DFT results

rhombohedral Sb (R-3m), +1% biaxial strain in the (0001) plane, other dimensions held by PBEsol → energy relative to the unstrained structure 2.317 meV/atom, ⟨σ∥⟩ (tension positive) 1.257 GPa
HfO2 (P42/nmc) by LDA → static εr 45.4 [observed: HfO2 (phase not stated): static permittivity 21 (approximate value)]
TiNbS4, sheet by PBE (remark: doubtful: the average over energy may be far from the value at the Fermi level itself, and can even change the other way) → near-EF spin polarization 56.97 %
trigonal HgCdSTe (No. 156) by LDA (remark: without LO-TO splitting) → maximum zone-center phonon frequency (no LO-TO splitting) 263 1/cm
orthorhombic silicon carbide (No. 44), -4.5% isotropic strain within the (001) plane by PBE → d_max from C to its first coordination shell 1.580 Å, perpendicular strain ε⊥ along the (001) normal 2.759 %
tetragonal Fe2Co2N (No. 123), -0.8% isotropic strain within the (001) plane by MACE-MPA-0 (machine-learned potential) → energy relative to the unstrained structure 1.305 meV/atom, ⟨σ∥⟩ (tension positive) -2.523 GPa
HgSnS3 (R-3) by PET-OMat-S+D3(BJ) (machine-learned potential) → lowest zone-center optical phonon frequency (negative if imaginary) 42.54 1/cm
trigonal InGa2As2Sb (No. 156), +1.5% isotropic strain within the (0001) plane by PBEsol → perpendicular strain ε⊥ along the (0001) normal -0.814 %
Co2GeSi (P21) by PBEsol (remark: without LO-TO splitting) → maximum zone-center phonon frequency (no LO-TO splitting) 422 1/cm
wurtzite CdTe (P63mc), at 0.5 GPa by PBE → lattice parameter a 4.651 Å, length of lattice vector c 7.628 Å, calculated density 5.579 g/cm3, avg. NN distance rNN 2.851 Å, minimum first-shell distance around Cd 2.851 Å, d_max from Cd to its first coordination shell 2.856 Å [observed: CdTe (hexagonal, P63mc) at ambient pressure: a = 4.57, c = 7.47 Å; CdTe (wurtzite, P63mc) at ambient pressure: density 5.9 g/cm³ (300 K)]
trigonal W4Se5Te3 (No. 156), -1.5% isotropic strain within the (0001) plane by PBE+D3(BJ) → energy relative to the unstrained structure 6.476 meV/atom, ⟨σ∥⟩ (tension positive) -3.254 GPa
orthorhombic OsPSb (No. 31) by PBE (remark: doubtful) → hole conductivity effective mass (directional harmonic mean) 0.922 m_e